Calculated properties

- Co substituting for Rh at the Σ3 (112)[1-10] symmetric tilt grain boundary in RhAl with the CsCl structure, substituting on the most compressed Rh site, one solute atom per 0.87 nm²: r²SCAN (remark: not checked against measurements) segregation energy from a substitutional site in bulk RhAl (negative if bound) 0.10 eV
- 2H-MoS2 (P63/mmc) with C on 2.08% of the S sites (7.7×10²⁰ cm⁻³), bulk layered crystal, periodic array of neutral dopants, at the undoped r2SCAN+rVV10 lattice, no spin-orbit coupling: LAK on r2SCAN+rVV10 geometries (remark: not checked against measurements) energy of the conduction valley at K relative to the band edge (undoped host) 0.040 eV, change on doping in the energy of the conduction valley at K relative to the band edge -0.084 eV
- C54-TiSi2(001), restructured from the clean surface, after adsorbing 15.3 S per nm², 1.57 nm² cell: r2SCAN+rVV10 (remark: a rebuilt layer, which a real surface needn't reach) work function 5.02 eV, change in work function from the unmodified surface 0.52 eV
- Ga dangling bond (backed by three N) with Zn in place of the Ga near the interface of Al2SiO5 on GaN(0001), 0.8 Å into the GaN from interface 1, the Ga face, (0001), of GaN against Al2SiO5: HISS (remark: one site in one model; shallow levels aren't counted) stable charge across the gap of GaN 0.00 e
- gas-phase oxidative addition Rh(EtCp) + SiH2Cl2 → RhH(SiHCl2)(EtCp): PW6B95-D3(BJ)//ωB97X-D3(BJ) (remark: the same calculation in ωB97M-V missed its lab check on transition metals' reaction enthalpies; a species has a lower, rearranged form; an atom bridges the metal and another atom in the product) reaction enthalpy at 298 K -216.2 kJ/mol
- reaction Al(C2H5)2(EtCp)* → Al(C2H5)(EtCp)* + C2H5* on Al-terminated NiAl(100): harmonic transition-state theory on rev-vdW-DF2 (remark: this method missed its lab check on barriers) log10 of the reaction probability per collision from the gas (300 °C) 0.0
- polar orthorhombic (Pca21) ZrO2 with Zn on 3.12% of the cation sites and compensating vacancies on 1.56% of the O sites, clamped to the polar phase's (111) plane at +2% biaxial strain, in its own lowest orientation, one quasi-random Zr31ZnO63 cell: GGA-PBEsol (remark: not checked against measurements) energy relative to the polar Pca21 film 0.0 meV per formula unit
- the aqueous cleavage of the Zr-O bond of Zr(OH)3-OZr(OH)3 (a cluster model of ZrO2) by acetic acid, 3 further explicit waters, etchant at 1 mol/L, a path on which the metal first binds the new group: LC-ωPBE-D3(BJ)/SMD//B3LYP-D4 (remark: this method missed its lab check; the metal has fewer neighbors than in many solids, so may react far more easily than its film; the metal may hold too few waters; ωB97M-V's barriers on metals are below measured ones; forms with a further bridge, which can be much lower, were left out) Gibbs energy barrier at 25 °C (largest rise from the reactants or any minimum reached first) 48.4 kJ/mol, log10 of the Eyring rate per bond in s⁻¹ (25 °C, 1 mol/L of etchant) 4.3
- MgO [Fm-3m], Al on Mg's site next to a vacancy of Mg, charge +1, spin 1, about C2v symmetry: r2SCAN on HSE06 geometries net spin on all the Al atoms 0.00 electrons, net spin on all the Mg atoms -0.04 electrons, net spin on all the O atoms 2.04 electrons
- WSe2, recoiling Se atom, 2H polytype, bonded to 3 W, 150-atom cell at 0 K, at r2SCAN+rVV10's lattice, kicked about 3° off [000-1], 128° from pointing at a bonded neighbour, on a line that passes 0.2 Å from the W atom 4.9 Å ahead, one trajectory after a recoil of 46.9 eV: r²SCAN (remark: not checked against measurements; run without spin, though a magnetic state lies lower) energy stored in the relaxed damage 8.13 eV
- α-quartz silica [P3221], O-site C neighboring a Li interstitial (C_O–Li_i), net spin 2 μB at charge +1 and 1 μB at charge 0, in a metastable form at charge +1: r²SCAN (remark: the pair isn't bound at some charges; such energies were too low in their lab check) vertical emission energy if radiative (electron capture at charge +1) 4.37 eV, vertical photoionization energy (hole release from charge +1) 2.23 eV
- gaseous AsH(OiPr)2, name: diisopropoxyarsine: G0W0@ωB97X-D3(BJ)//ωB97X-D3(BJ) binding energy of occupied level 1 (counted from the highest, with levels of like energy grouped) 9.7 eV, binding energy of occupied level 2 (counted from the highest, with levels of like energy grouped) 10.2 eV, binding energy of occupied level 3 (counted from the highest, with levels of like energy grouped) 10.4 eV, binding energy of occupied level 4 (counted from the highest, with levels of like energy grouped) 11.2 eV, binding energy of occupied level 5 (counted from the highest, with levels of like energy grouped) 11.9 eV, binding energy of occupied level 6 (counted from the highest, with levels of like energy grouped) 12.8 eV